We ran DFT-r2SCAN on trigonal Al2Co8MoTi (P3m1) (remark: doubtful) and found that its elastic constant C11 is 227.0 GPa, its elastic constant C12 is 192.3 GPa, its elastic constant C13 is 137.0 GPa, its elastic constant C33 is 305.4 GPa and its elastic constant C44 is -19.07 GPa.
We ran DFT-HSE06 on In2ZrSe3 (P21/m) (+1.2% biaxial strain in the (010) plane) and found that its calculated E_g is 0.40 eV.
When orthorhombic Al6Ru2Mo (Fmmm) is calculated with DFT-r2SCAN, the volume is 14.2 Å³/atom.
We ran DFT-PBEsol on Cd2Nb2O7 (C2/m) (remark: doubtful) and found that its conduction-band effective mass is 1.33 m0.
We ran BEEF-vdW on monoclinic Au5Fe3 (P2/m) (remark: not the ground state; doubtful: it includes the strain energy of another functional's geometry) and found that its enthalpy of formation is 0.29 eV atom⁻¹.
When CaPb2Hf3O9 (Cmmm) (at 3 GPa) is calculated with GW (G₀W₀@PBE), the calculated E_g is 3.48 eV.
When wolframite-type TaInO4 (-2% biaxial strain in the (010) plane) is calculated with DFT-PBEsol, the energy at which optical absorption first reaches 10 per micrometre is 4.202 eV, the reflectance (589 nm) is 16.29 %, the index of refraction at 589 nm is 2.354, the optical extinction coefficient at a wavelength of 589 nm is 0.000, the index of refraction at 193 nm is 2.017 and the optical extinction coefficient at a wavelength of 193 nm is 1.546.
When monoclinic NiHf2Si2 (C2/m) (+2.4% biaxial strain in the (001) plane, other dimensions held) is calculated with DFT-r2SCAN, the D(E) averaged from about 0.2 eV below to about 0.2 eV above E_F is 0.502 states/eV per atom and the avg. in-plane stress (+ = tension) is 8.502 GPa.